gas-phase reaction [ZrCl4]2 → 2 ZrCl4
functional: a collision-limit estimate on ωB97M-V//PBE0-D3(BJ)
remark: not checked against measurements
log10 k∞ (s⁻¹), upper bound, 200 °C: 12.7

gas-phase dissociative ionization e⁻ + Ru(PhEt)(cod) → Ru(PhEt)⁺ + cod + 2 e⁻, PhEt: ethylbenzene, cod: 1,5-cyclooctadiene
functional: r2SCAN-D4//ωB97X-D3(BJ)
remark: not checked against measurements
Eth (thermochemical, 0 K): 10.01 eV